4H-cadmium telluride (P6_3mc, No. 186) by PBEsol → lowest Γ-point phonon frequency excluding acoustic modes (imaginary reported as negative) 23.14 cm^-1
t-hafnia by PET-OMAD-S (machine-learned potential) → lowest Γ-point phonon frequency excluding acoustic modes (imaginary reported as negative) 90.25 cm^-1
Ga3AlN2P2 (Cmm2), +2.4% biaxial strain in the (001) plane by MACE-MPA-0 (machine-learned potential) → lowest Γ-point phonon frequency excluding acoustic modes (imaginary reported as negative) 105.8 cm^-1
InGa5P6 (R3, No. 146) by GFN1-xTB (tight binding) → lowest Γ-point phonon frequency excluding acoustic modes (imaginary reported as negative) 65.53 cm^-1
YAl2Si2 (P-3m1, No. 164), pressurized to 8 GPa by PBEsol → lowest Γ-point phonon frequency excluding acoustic modes (imaginary reported as negative) 167.9 cm^-1
Al3As2Sb (Imm2, No. 44), under biaxial strain of +1% in the (001) plane by PBEsol → lowest Γ-point phonon frequency excluding acoustic modes (imaginary reported as negative) 72.68 cm^-1
MnFePd2 (P4/mmm, No. 123) by PBE (remark: not the ground state) → lowest Γ-point phonon frequency excluding acoustic modes (imaginary reported as negative) 114.2 cm^-1
HfCoSi (F-43m, No. 216) by PBEsol → lowest Γ-point phonon frequency excluding acoustic modes (imaginary reported as negative) 194.8 cm^-1
InGaBN3 (Cm, No. 8) by PET-OMAD-S+D3(BJ) (machine-learned potential) → lowest Γ-point phonon frequency excluding acoustic modes (imaginary reported as negative) 134.0 cm^-1
Mg3ZnO4 (P4/mmm), -2.4% uniaxial strain along [001] by PBE → lowest Γ-point phonon frequency excluding acoustic modes (imaginary reported as negative) 144.0 cm^-1, mean clamped-ion dielectric constant 3.648
ScHfN2F (P-6m2, No. 187) by PET-MAD-S 1.6 (machine-learned potential) → lowest Γ-point phonon frequency excluding acoustic modes (imaginary reported as negative) -122.7 cm^-1
Pb2HfSnO6 (I4mm, No. 107) by SevenNet-0 (machine-learned potential) → lowest Γ-point phonon frequency excluding acoustic modes (imaginary reported as negative) -68.97 cm^-1
gamma titanium aluminide, under biaxial strain of +1.2% in the (100) plane by MACE-MPA-0 (machine-learned potential) → lowest Γ-point phonon frequency excluding acoustic modes (imaginary reported as negative) 216.6 cm^-1
WMo3N4 (P-6m2, No. 187) by PET-MAD-S 1.6 (machine-learned potential) → lowest Γ-point phonon frequency excluding acoustic modes (imaginary reported as negative) 97.15 cm^-1
ZrTiN2O (Cm, No. 8) by MACE-MPA-0 (machine-learned potential) → lowest Γ-point phonon frequency excluding acoustic modes (imaginary reported as negative) -145.8 cm^-1
bismuth oxyselenide (I4/mmm, No. 139) by PBEsol → lowest Γ-point phonon frequency excluding acoustic modes (imaginary reported as negative) 57.80 cm^-1
In2GaAlO6 (P-6m2, No. 187) by PBEsol → lowest Γ-point phonon frequency excluding acoustic modes (imaginary reported as negative) 87.41 cm^-1, mean clamped-ion dielectric constant 4.232, orientationally averaged refractive index in the long-wavelength limit 2.057, birefringence Δn (n_e − n_o) -0.022
HfAl (P-6m2, No. 187), at the lattice parameters of TiAl by r²SCAN → lowest Γ-point phonon frequency excluding acoustic modes (imaginary reported as negative) 188.2 cm^-1
Y2Ge2Te5 (P-3m1) by LDA → lowest Γ-point phonon frequency excluding acoustic modes (imaginary reported as negative) 28.01 cm^-1
Mo4SSe4Te3 (P3m1, No. 156), under biaxial strain of +3% in the (0001) plane by PBE+D3(BJ) → lowest Γ-point phonon frequency excluding acoustic modes (imaginary reported as negative) 18.18 cm^-1
Co3GeSi2 (Cmmm, No. 65) by PET-OMat-S (machine-learned potential) → lowest Γ-point phonon frequency excluding acoustic modes (imaginary reported as negative) 17.95 cm^-1
tin monoselenide (P4/nmm, No. 129) by r²SCAN+rVV10 → lowest Γ-point phonon frequency excluding acoustic modes (imaginary reported as negative) 56.95 cm^-1
wurtzite GaN (P63mc) by PBE → lowest Γ-point phonon frequency excluding acoustic modes (imaginary reported as negative) 136.4 cm^-1, mean clamped-ion dielectric constant 6.033 [measured: electronic permittivity 5.35]
SnGeS2 (Pmn2_1, No. 31), pressurized to 8 GPa by LDA → lowest Γ-point phonon frequency excluding acoustic modes (imaginary reported as negative) 46.97 cm^-1